When As2 Ir3 La2 Ni1 P2 in P2 (2/2 superlattice) is calculated with MACE-MPA-0 (machine-learned potential), the formation energy from the elements is -0.92 eV/atom.

When Ag2 Fe1 Hf1 Zn2 in Imm2 (1/1 superlattice) is calculated with PBEsol, the formation energy from the elements is 0.09 eV/atom.

When Cr1 Na2 Se4 Ti1 in P2/m is calculated with PBEsol (remark: doubtful: it includes the strain energy of another functional's geometry), the formation energy from the elements is -1.03 eV/atom.

When Ag1 B1 Pt1 in P-6m2 (2/2 superlattice) is calculated with r2SCAN, the formation energy from the elements is 0.28 eV/atom.

We ran PBEsol on C2 Hf1 N2 Ta1 Ti2 in C2/m (2/2 superlattice) and found that its formation energy from the elements is -1.33 eV/atom.

We ran LAK on MgPd3 in Pmmn (remark: doubtful: it includes the strain energy of another functional's geometry) and found that its formation energy from the elements is -0.38 eV/atom.

We ran PET-OMat-S (machine-learned potential) on B3 Co1 Hf1 in Cmcm and found that its formation energy from the elements is -0.67 eV/atom.

When Al2PBi in R-3m is calculated with rMS-RPBEl (remark: doubtful: it includes the strain energy of another functional's geometry), the formation energy from the elements is -0.07 eV/atom.